1. tetragonal FeIr4CuGa2 intermetallic in P4/mmm, No. 123: r2SCAN meta-GGA mean Bader basin volume (Fe) 9.0 Å³, mean Bader basin volume (Ir) 17.4 Å³, mean Bader basin volume (Cu) 9.6 Å³, mean Bader basin volume (Ga) 9.7 Å³
2. orthorhombic Sc5Au2In4 intermetallic in Pbam, No. 55: r2SCAN meta-GGA mean Bader basin volume (Sc) 12.5 Å³, mean Bader basin volume (Au) 27.9 Å³, mean Bader basin volume (In) 29.1 Å³
3. hexagonal La3Ir2In3 intermetallic in P-62m, No. 189: r2SCAN meta-GGA mean Bader basin volume (La) 22.1 Å³, mean Bader basin volume (Ir) 27.5 Å³, mean Bader basin volume (In) 28.3 Å³
4. tetragonal rubidium sodium rhenium oxide (Rb2NaReO4) in I-4, No. 82: r2SCAN meta-GGA mean Bader basin volume (Rb) 25.1 Å³, mean Bader basin volume (Na) 9.4 Å³, mean Bader basin volume (Re) 17.7 Å³, mean Bader basin volume (O) 17.8 Å³
5. La2Au6Ga in P-3m1: r2SCAN meta-GGA mean Bader basin volume (La) 20.8 Å³, mean Bader basin volume (Au) 23.3 Å³, mean Bader basin volume (Ga) 13.9 Å³
6. rhombohedral sodium silver rhodium bromide (Na2AgRhBr6) in R3, No. 146: r²SCAN+rVV10 mean Bader basin volume (Na) 9.7 Å³, mean Bader basin volume (Ag) 19.4 Å³, mean Bader basin volume (Rh) 14.9 Å³, mean Bader basin volume (Br) 34.1 Å³
7. orthorhombic Y3Ru2Zn3 intermetallic in Cmcm, No. 63: r2SCAN meta-GGA mean Bader basin volume (Y) 16.8 Å³, mean Bader basin volume (Ru) 25.4 Å³, mean Bader basin volume (Zn) 19.7 Å³
8. monoclinic barium lanthanum sulfide (Ba5LaS6) in C2/m, No. 12: r²SCAN+rVV10 mean Bader basin volume (Ba) 27.7 Å³, mean Bader basin volume (La) 22.8 Å³, mean Bader basin volume (S) 35.1 Å³
9. orthorhombic ScHfCo2Al4 intermetallic in Amm2, No. 38: r2SCAN meta-GGA mean Bader basin volume (Sc) 11.2 Å³, mean Bader basin volume (Hf) 15.5 Å³, mean Bader basin volume (Co) 26.4 Å³, mean Bader basin volume (Al) 11.0 Å³
10. tetragonal Ta5Mo4Pt intermetallic in P4/mmm, No. 123: r2SCAN meta-GGA mean Bader basin volume (Ta) 15.1 Å³, mean Bader basin volume (Mo) 17.7 Å³, mean Bader basin volume (Pt) 20.8 Å³
11. tetragonal Mn(AsF6)2 (manganese(II) hexafluoroarsenate) in I-42d, No. 122: r²SCAN+U mean Bader basin volume (Mn) 9.7 Å³, mean Bader basin volume (As) 5.1 Å³, mean Bader basin volume (F) 14.4 Å³
12. triclinic AlHTe in P1, No. 1: r²SCAN+rVV10 mean Bader basin volume (Al) 11.6 Å³, mean Bader basin volume (H) 10.1 Å³, mean Bader basin volume (Te) 49.4 Å³